First-principles data

rev-vdW-DF2//r2SCAN+rVV10 run on amorphous HfOF2, reaction Hf(py)* + pyridine(g) → Hf(py)2* (py = pyridine) at a top Hf atom (originally bonded to 6 F), in-plane supercell area: 1.39 nm2 (remark: not checked against measurements; a state may be metastable; one site of one small amorphous model) finished: energy change on ligand uptake = -1.43 eV
r2SCAN ΔSCF on r2SCAN+rVV10 geometries run on silanol-terminated SiO2 (α-cristobalite, (101) face) with 4.9 single ≡Si–OH sites per nm², Si atom (in C10H28GeO2SbSi2; bonded to 3 C and Sb; one of 2 alike) of the adsorbed product of the step O-Ge(OEt)3* + Sb(SiMe3)3 → O-Ge(OEt)2(Sb(SiMe3)2)* + SiMe3(OEt) (earlier: Ge(OEt)4 binds at O-H and loses OEt as EtOH), θ = 0.61 nm⁻² (remark: its lab check passed, but had no case like this; the product may have lower forms) finished: initial-state contribution to the Si 2p3/2 core-level shift relative to the substrate peak = -1.66 eV
PBEsol on r2SCAN geometries run on iridium(IV) oxide in No. 136, Ga diffusion by exchange with a vacancy, substituting for Ir, as a complex with a vacant Ir site (remark: the same calculation in r2SCAN missed its lab check) finished: extrinsic diffusion activation energy (fixed vacancy concentration) = 4.76 eV
LAK on r2SCAN geometries run on InGaZnO4 quenched into the amorphous state at 270 K ps⁻¹, O atom (bonded to 3 In and 1 Zn; 2.60 Å from the defect) at an O vacancy with one H 4.0 Å away (charge +1; as H on metal; the missing O was bonded to 1 In and 2 Zn; the metals nearest to the vacant site are Zn at 1.8 Å, In at 2.2 Å, Zn at 2.3 Å, In at 2.8 Å and Ga at 3.1 Å) (remark: such values missed their lab check; a learned potential made the glass; includes a lasting rearrangement of the glass) finished: C_Q(¹⁷O) = 1.81 MHz
rev-vdW-DF2 on r2SCAN+rVV10 geometries run on Si52N56H16 supercell representing Si-rich amorphous SiN:H with 13 at% H, one H2 molecule, at one cell's bottleneck, in a ring of 6 Si and 4 N atoms, centred 1.81 Å from the nearest atom of the undisturbed glass, closest contact H to N 1.81 Å (remark: not checked against measurements; the glass is a bond-switching model) finished: permeation energy barrier ΔE_perm (top of the easiest pathway through the glass, with the free gas as zero) = 1.41 eV, migration barrier from the lowest-energy site to the highest saddle point on the most favorable path through the glass = 1.53 eV
DFT-HSE06 run on monoclinic zirconium(IV) oxide, defect pair of Mg at the Zr position and the O vacancy, charge -1, spin 1/2, on the O site with 3 Zr at a mean 2.09 Å, about C1 symmetry, nucleus: Mg with 6 O at 2.04 to 2.36 Å, part of the defect, 4.22 Å from the atom with the most spin finished: CQ(²⁵Mg) = 7.95 MHz, EFG asymmetry parameter η = 0.08, net unpaired spin inside the atomic Voronoi polyhedron = 0.052 electrons, PAW-sphere s spin population of the atom = 0.001 electrons, p-projected spin magnetization within the atom's PAW sphere = 0.001 electrons, Nd↑ − Nd↓ in the atom's PAW sphere = 0.001 electrons
ωB97M-V/SMD//B3LYP-D4 run on the aqueous cleavage of the Ge-Ge bond of GeH(GeH3)2-GeH3 (a cluster model of germanium) by HF2⁻ with NH4⁺, 3 further explicit waters, etchant at 1 mol/L, its parts already together, direct path with no adduct (remark: this method missed its lab check; the change with temperature is unreliable; rough, as its top isn't a saddle; ωB97M-V's barriers for Ge and SiGe are far above those from measured etch rates) finished: overall free-energy barrier ΔG‡ (80 °C, largest climb from the reactants or any earlier minimum) = 165.6 kJ/mol, common logarithm of the transition-state theory (TST) rate per bond per second with 1 molar pre-associated etchant at 80 °C = -11.6
RPBE + harmonic transition-state theory on rescaled rev-vdW-DF2 geometries and vibrations run on outward migration of N at the γ-TiAl(110) surface with Al termination, indices of the four-atom cell, 1.5 N atoms/nm², from its most stable site 2.15 to 5 Å deep to that up to 2.15 Å deep (remark: not checked against measurements) finished: log₁₀ rate constant (s⁻¹) at 200 °C = -9.0, log₁₀ rate constant (s⁻¹) at 300 °C = -5.1, log₁₀ rate constant (s⁻¹) at 400 °C = -2.4
RPBE//rev-vdW-DF2 run on reaction Rh(C2H4)2(Cp)* + H* → Rh(C2H4)2* + CpH* on Rh(100) (remark: an adsorbate's ring lies on the surface, and has nearly left its metal; the path may rise further; the barrier may be far too high, as the path may not begin at the reactant's lowest pose; only an estimate, as no saddle converged) finished: activation barrier with respect to the separately adsorbed reactants = 0.95 eV
LAK on r2SCAN geometries run on In-Ga-O in the amorphous phase (In:Ga at. ratio 2:1), Ga atom (bonded to 4 O; 3.19 Å from the defect) at interstitial H (charge -1; as a hydroxyl; nearest metals Ga at 2.4 Å, In at 2.7 Å, In at 2.8 Å, Ga at 2.8 Å and In at 3.0 Å) (remark: such values missed their lab check; a learned potential made the glass; it may ionize in a larger cell; metals trap two of the electrons, and in HSE06 such forms are almost never as stable as charge +1) finished: quadrupole interaction constant C_Q of the ⁷¹Ga nucleus = -21.4 MHz
TASK on r2SCAN+rVV10 geometries run on Cl-doped 2H-WS2 (P63/mmc) with 1% of S sites substituted (3.7×10²⁰ cm⁻³), bulk, supercell with neutral dopants, fixed undoped r2SCAN+rVV10 lattice, Wyckoff site symmetry m, spin-orbit coupling omitted (remark: not checked against measurements; another form is close in energy, and other methods may prefer it; one dopant per cell can't show mixed charge states) finished: no. of free carriers per dopant (host conduction or valence band) = 0.00
r2SCAN+rVV10 run on Ir(111) with 0.25 ML of O in fcc hollows, (2×2), band of the scissor of CH2 bonded to C and Ir (one mode per cell) at the reacting site after the step Ru(EtCp)2 → C14H17Ru* + H* (Ru(EtCp)2 dissociates at a C-H bond of an ethyl's CH3), slab model with a cell area of 1.0 nm² (remark: the product may have lower forms) finished: band composition (share of the assigned motion) = 74 %
BEEF-vdW on rescaled rev-vdW-DF2 geometries run on outward F diffusion at Al-terminated θ-CuAl2(001), initial state: most stable subsurface site down to 2.15 Å, final state: most stable surface site, 1.4 F atoms nm⁻² (remark: not checked against measurements) finished: overall energy barrier without zero-point correction = 0.63 eV
harmonic transition-state theory on optB88-vdW//rev-vdW-DF2 run on reaction CHCHC(C)CHCH* → CHCHCCHCH* + C* on Si-terminated HfSi(210) (axes b < c < a) (remark: the same calculation in rev-vdW-DF2 missed its lab check on barriers; the surface itself rearranges) finished: log10 of the forward rate constant in s⁻¹ at 200 °C = 5.3, log10 of the forward rate constant in s⁻¹ at 300 °C = 6.7, log10 of the forward rate constant in s⁻¹ at 400 °C = 7.7, 300 °C reverse rate constant per site at unit coverages, log10(k/s⁻¹) = 6.5
RPBE run on individual nickel atom adsorbed on the (0001) surface of titanium under an equibiaxial compressive strain of 3% (remark: the same calculation in r2SCAN+rVV10 missed its lab check on metal adatoms; probably depends on the cell's size; the clean slab's structure differs between functionals) finished: energy change on adsorbing an isolated atom on the surface (negative if bound) = -4.431 eV
HSE06 on r2SCAN geometries run on amorphous In2O3, O atom (bonded to 4 In; 1.74 Å from the defect) at interstitial H (charge +1; as a hydroxyl; nearest metals In at 2.6 Å, In at 2.6 Å, In at 2.6 Å, In at 2.7 Å and In at 2.8 Å) (remark: such values missed their lab check; a learned potential made the glass) finished: C_Q(¹⁷O) = 3.43 MHz